formula, space group, case, method, total energy with respect to the P3m1 configuration with 25% unlike-atom pairs [meV/atom]
In4Te2SeS, "P3m1, no. 156", P3m1 order with 12% unlike pairs, PBE+D3(BJ), -0.721